Computed values

Bi<sub>2</sub>Te<sub>2</sub>Se, two-dimensional (2D) nanosheet
functional: HSE06@PBE
calculated electronic band gap: 1.49 eV

orthorhombic silica (010) (Pna2<sub>1</sub>), 14.1-Å-thick slab
functional: DFT-r2SCAN
calculated electronic band gap: 4.41 eV
measured: bulk SiO2 (phase not stated): band gap 9.0 eV (indirect)

marcasite-type FeSe2 (Pnnm)
functional: HSEsol
calculated electronic band gap: 1.58 eV
measured: band gap 0.9 eV

monoclinic PbBiBa<sub>2</sub>O<sub>6</sub> (C2/m)
functional: revPBE
calculated electronic band gap: 0.00 eV

monoclinic In<sub>6</sub>C<sub>3</sub>TeS<sub>2</sub> (Cm)
functional: r²SCAN+D3(BJ)
calculated electronic band gap: 0.00 eV

Si4H, sheet, with F for the outermost H
functional: HSE06@PBE
calculated electronic band gap: 1.47 eV

orthorhombic ordered Zr<sub>0.25</sub>Hf<sub>0.75</sub>O<sub>2</sub> (010) (Cmmm), 6.9-Å-thick slab
functional: DFT (LDA)
calculated electronic band gap: 3.67 eV

Pt2GeSi (Pmma)
functional: revPBE
calculated electronic band gap: 0.00 eV

silicon-I (111), film thickness: 15.8 Å, termination: H
functional: DFT-HSE06
calculated electronic band gap: 1.57 eV
measured: bulk Si (diamond structure, Fd-3m): band gap 1.12 eV

ordered Sn<sub>0.75</sub>Ge<sub>0.25</sub>O, two-dimensional (2D) nanosheet
functional: DFT-HSE06
calculated electronic band gap: 3.16 eV

trigonal lanthanum yttrium oxide (11-20) (P3m1), 7.6-Å-thick slab
functional: DFT-PBEsol
calculated electronic band gap: 2.93 eV

wurtzite GaAs (P63mc)
functional: HSE06@PBE
calculated electronic band gap: 1.15 eV
measured: GaAs (cubic, F-43m): band gap 1.42 eV (direct)